According to transition-state theory on rev-vdW-DF2//r2SCAN+rVV10, the reaction [CH3O]* + Mo(CO)6 → [CH3O]Mo(CO)5* + CO at a full inhibitor layer of trimethoxy(propyl)silane (bound by Si(nPr)(OMe)3 → SiC5H13O2* + CH3O*; 1.7 per nm²), less one molecule per cell, on bare (100) face of TiN (1.78 nm² supercell, gas pressure 10 Pa) (remark: not checked against measurements; an upper limit; other bonds change too; with estimated vibrations) has an Arrhenius desorption energy E$_{des}$ of the gaseous product, T = 250 °C of 1.08 eV and a log10(k$_{des}$/s⁻¹) of the gaseous product at 250 °C of 7.0. According to transition-state theory on r2SCAN+rVV10, the reaction C4H7O2* + H2O → nPrCOOH + OH* at a full inhibitor layer of butanoic acid (bound by nPrCOOH + OH* → C4H7O2* + H2O; 3.4 per nm²) on amorphous SiO$_2$ surface with an OH density of 4.1 nm⁻² (1.45 nm² supercell, gas pressure 10 Pa) (remark: this method missed its lab check on layers' densities and losses; one patch of a glass that a learned potential made; the slab has a lower form) has an Arrhenius desorption energy E$_{des}$ of the gaseous product, T = 250 °C of 1.07 eV, a log10 of the attempt frequency for desorption of the volatile product in s⁻¹ at 250 °C of 19.0 and a log10(k$_{des}$/s⁻¹) of the gaseous product at 250 °C of 8.8. According to transition-state theory on rev-vdW-DF2//r2SCAN+rVV10, the reaction N-H* + MoO2Cl2 → N-MoO2Cl* + HCl at a full inhibitor layer of aniline (bound by aniline + NH2* → C6H6N* + NH3; 3.8 per nm²), less one molecule per cell, on amino-functionalized HfO$_2$(001) (monoclinic phase, μ-NH$_2$ coverage 3.8/nm², μ-OH coverage 3.8/nm²) (1.06 nm² supercell, gas pressure 10 Pa) (remark: not checked against measurements; the slab has a lower form; with estimated vibrations) has an Arrhenius desorption energy E$_{des}$ of the gaseous product, T = 400 °C of 0.48 eV and a log10(k$_{des}$/s⁻¹) of the gaseous product at 400 °C of 11.9. According to transition-state theory on HSE06-D3(BJ)//r2SCAN+rVV10, the reaction [C2H5O]* + MoCl5 → Cl* + [C2H5O]MoCl4 at a full inhibitor layer of ethanol (bound by EtOH + OH* → C2H5O* + H2O; 4.7 per nm²), less one molecule per cell, on amorphous Ta$_2$O$_5$ surface with an OH density of 4.7 nm⁻² (1.27 nm² supercell, gas pressure 10 Pa) (remark: not checked against measurements; in the adsorbed product the ligand only bridges to the surface; one patch of a glass that a learned potential made; the separated products may be too high; the slab has a lower form; with estimated vibrations) has an Arrhenius desorption energy E$_{des}$ of the gaseous product, T = 400 °C of 0.97 eV and a log10(k$_{des}$/s⁻¹) of the gaseous product at 400 °C of 10.6. According to transition-state theory on rev-vdW-DF2//r2SCAN+rVV10, the reaction Ru(EtCp)* + H2 → RuH* + EtCpH on Si(100)-(2×1), with one H on each dimer atom, carrying the product of Si-H* + Ru(EtCp)(dmpd) → Si-Ru(EtCp)* + Hdmpd (1.18 nm² supercell, gas pressure 10 Pa) (remark: not checked against measurements; other bonds change too; the reference surface relaxed to a lower form) has an Arrhenius desorption energy E$_{des}$ of the gaseous product, T = 250 °C of 2.28 eV and a log10(k$_{des}$/s⁻¹) of the gaseous product at 250 °C of -3.1. At the transition-state theory on r2SCAN+rVV10 level, the reaction N-H* + Ir(acac)3 → N-Ir(acac)2* + Hacac (Ir(acac)3 = tris(acetylacetonato)iridium) on a-Si$_3$N$_4$ surface bearing 4.3 NH$_2$ groups and 4.3 NH groups per nm² (2.33 nm² supercell, gas pressure 10 Pa) (remark: not checked against measurements; its edge-sharing tetrahedra may be unusually reactive; one patch of a glass that a learned potential made; the slab has a lower form) shows an Arrhenius desorption energy E$_{des}$ of the gaseous product, T = 250 °C of 1.27 eV, a log10 of the attempt frequency for desorption of the volatile product in s⁻¹ at 250 °C of 20.0 and a log10(k$_{des}$/s⁻¹) of the gaseous product at 250 °C of 7.8. According to transition-state theory on rev-vdW-DF2//r2SCAN+rVV10, the reaction [C4H9O3P]H* + Hf(NMe2)4 → [C4H9O3P]Hf(NMe2)3* + HNMe2 (Hf(NMe2)4 = tetrakis(dimethylamido)hafnium) at a full inhibitor layer of butylphosphonic acid (bound by BuPO3H2 → PC4H10O3* + H*; 2.8 per nm²) on Co native oxide surface model: wurtzite CoO(0001), 5.7 OH/nm², all bridging (1.40 nm² supercell, gas pressure 10 Pa) (remark: not checked against measurements; a chelated product may be lower; a surface atom is drawn up, over an unknown barrier; an upper limit; this method nearly closes the oxide's gap; with estimated vibrations) has an Arrhenius desorption energy E$_{des}$ of the gaseous product, T = 250 °C of 0.56 eV and a log10(k$_{des}$/s⁻¹) of the gaseous product at 250 °C of 11.4. According to transition-state theory on HSE06-D3(BJ)//r2SCAN+rVV10, the reaction O-H* + Ru(EtCp)(dmpd) → O-Ru(EtCp)* + Hdmpd (Ru(EtCp)(dmpd) = (2,4-dimethylpentadienyl)(ethylcyclopentadienyl)ruthenium) on amorphous WO3 with 4.1 OH per nm² (a model of tungsten's native oxide) (1.46 nm² cell, gas at 10 Pa) (remark: not checked against measurements; one patch of a glass that a learned potential made) has an Arrhenius desorption energy E$_{des}$ of the gaseous product, T = 250 °C of 1.13 eV and a log10(k$_{des}$/s⁻¹) of the gaseous product at 250 °C of 9.4. At the transition-state theory on optB88-vdW//r2SCAN+rVV10 level, the reaction [C4H9S]* + MoCl5 → Cl* + [C4H9S]MoCl4 at a full inhibitor layer of butanethiol (bound by BuSH + OH* → C4H9S* + H2O; 3.8 per nm²) on disordered RuO$_2$ on Ru(0001) with an OH density of 3.8 nm⁻² (ruthenium native-oxide model) (1.57 nm² supercell, gas pressure 10 Pa) (remark: not checked against measurements; its electronic state is in doubt; one patch of a glass that a learned potential made; with estimated vibrations) shows an Arrhenius desorption energy E$_{des}$ of the gaseous product, T = 400 °C of 1.91 eV and a log10(k$_{des}$/s⁻¹) of the gaseous product at 400 °C of 6.5. At the transition-state theory on r2SCAN+rVV10 level, the reaction [C3H7O]* + HfCp(NMe2)3 → NMe2* + [C3H7O]Hf(C5H5)(NMe2)2 (HfCp(NMe2)3 = (cyclopentadienyl)tris(dimethylamido)hafnium) at a full inhibitor layer of isopropanol (bound by iPrOH → C3H7O* + ½ H2; 3.4 per nm²), less one molecule per cell, on bare Cu(111) slab (1.48 nm² supercell, gas pressure 10 Pa) (remark: not checked against measurements; with estimated vibrations) shows an Arrhenius desorption energy E$_{des}$ of the gaseous product, T = 250 °C of 0.91 eV, a log10 of the attempt frequency for desorption of the volatile product in s⁻¹ at 250 °C of 21.6 and a log10(k$_{des}$/s⁻¹) of the gaseous product at 250 °C of 12.8. According to transition-state theory on ωB97M-V//r2SCAN+rVV10, the reaction C4H7O2* + H2 → nPrCOOH + H* at a full inhibitor layer of butanoic acid (bound by nPrCOOH + OH* → C4H7O2* + H2O; 4.5 per nm²) on amorphous Al$_2$O$_3$ surface with an OH density of 7.2 nm⁻² (1.11 nm² supercell, gas pressure 10 Pa) (remark: r2SCAN+rVV10 missed its lab check on layers' densities and losses; one patch of a glass that a learned potential made; the reference surface relaxed to a lower form; the slab has a lower form) has an Arrhenius desorption energy E$_{des}$ of the gaseous product, T = 250 °C of 0.77 eV and a log10(k$_{des}$/s⁻¹) of the gaseous product at 250 °C of 9.8.